Simulation summary

## Sn3Ge2SiN8 in Imm2, Bi_Ge, 1 in 4
HSE06 results
remark: doubtful
net spin magnetization integrated over the cell: 0.496 Bohr magnetons
maximum local spin moment: 0.093 Bohr magnetons

## WVS2Se2 in P3m1, Se_W^0, 24-atom cell
HSEsol results
net spin magnetization integrated over the cell: 3.99 Bohr magnetons
maximum local spin moment: 1.016 Bohr magnetons

## SiO2 in C2, H_O (site 4 of 5), 1 in 16
PBE+D3(BJ) results
net spin magnetization integrated over the cell: 1 Bohr magnetons
maximum local spin moment: 0.072 Bohr magnetons

## MgCuO3 in R-3, V_O^0, 40-atom cell
LDA+U results
remark: doubtful: the moment doesn't fit the electron count, so bands are partly filled on this k-mesh
net spin magnetization integrated over the cell: 5.404 Bohr magnetons
maximum local spin moment: 0.704 Bohr magnetons

## RhCoAl2 in P4/mmm, Cu_Rh, 1 in 8
PBE results
remark: doubtful
net spin magnetization integrated over the cell: 0.991 Bohr magnetons

## Ba3In2O5F2 in I4/mmm, Pb_In, 1 in 4
r2SCAN results
remark: doubtful
net spin magnetization integrated over the cell: 0.375 Bohr magnetons
maximum local spin moment: 0.048 Bohr magnetons

## WMoS4 in P-6m2, Mo_S^0 (next to 3 Mo), 24-atom cell
PW91 results
net spin magnetization integrated over the cell: 2 Bohr magnetons
maximum local spin moment: 1.665 Bohr magnetons

## BaSrTi2O6 in Cm, N substituting for O (site 4 of 4), 16.7% N
PBE+U results
net spin magnetization integrated over the cell: 1 Bohr magnetons
maximum local spin moment: 0.382 Bohr magnetons

## Cd5S3SeTe in R3m, As_Te, 1 in 4
r2SCAN results
remark: doubtful: the moment doesn't fit the electron count, so bands are partly filled on this k-mesh
net spin magnetization integrated over the cell: 0.556 Bohr magnetons
maximum local spin moment: 0.133 Bohr magnetons

## Ge3Si3N8 in P-6, V_N^0 (next to 3 Ge), 28-atom cell
PBE+D3(BJ) results
net spin magnetization integrated over the cell: 1 Bohr magnetons
maximum local spin moment: 0.085 Bohr magnetons

## Mg4H7F in Amm2, Ag substituting for Mg (site 1 of 3), 1 in 8
PBEsol results
net spin magnetization integrated over the cell: 1 Bohr magnetons
maximum local spin moment: 0.256 Bohr magnetons

## orthorhombic KNbO3, V_K^0, 30-atom cell
PBE0 results
remark: doubtful
net spin magnetization integrated over the cell: 0.002 Bohr magnetons
maximum local spin moment: 0.001 Bohr magnetons